DFT results

The reaction HfCp2Cl2 → C10H9Cl2Hf* + H* (by C-H scission; HfCp2Cl2 = dichlorobis(cyclopentadienyl)hafnium) at a full inhibitor layer of butanethiol (bound by BuSH → C4H9S* + ½ H2; 5.7 per nm²), less one molecule per cell, on pristine Ru(0001) (surface cell area 1.57 nm²) was studied in r²SCAN+rVV10 (remark: not checked against measurements; an unconfirmed saddle), where its transition-state energy (relative to the separated reactants) equals 0.86 eV, its activation barrier (from the adsorbed state) equals 1.47 eV and its shift of the transition-state energy by the inhibitor (inhibited less uninhibited surface, each at its best site) equals 2.96 eV.
Within HSE06 on r²SCAN+rVV10 geometries, Ta substituting for Al at the 180° domain wall on (21$\bar{3}$0) in wurtzite AlN (IDB* with kinks 2.5 u.c. apart, migration step = shift of the existing kinks, q = +2, A$_{wall}$ = 82 Å² per defect) (remark: not checked against measurements) is found to have a barrier for the same area of wall without the defect of 1.011 eV.